Calculated properties

With DFT (r2SCAN), we obtain for La3Ge4Si2 (C2/m) (remark: elastically unstable) an elastic constant (C11) of 129 GPa, an elastic constant (C12) of 57.2 GPa, an elastic constant (C13) of 30.4 GPa, an elastic constant (C22) of 86.7 GPa, an elastic constant (C23) of 71.6 GPa and an elastic constant (C33) of 115 GPa.

Calculations on tetragonal Ba₈Bi₅As (I-4) with r2SCAN+rVV10 yield an elastic constant (C11) of 58.5 GPa, an elastic constant (C12) of 15.3 GPa, an elastic constant (C13) of 14.4 GPa, an elastic constant (C33) of 52.3 GPa, an elastic constant (C44) of 8.6 GPa and an elastic constant (C66) of 13.1 GPa.